HSE06 gives ZnPd3 (P63/mmc) an electronic DOS in a window of about ±0.4 eV centered on the Fermi energy of 0.592 states/eV per atom.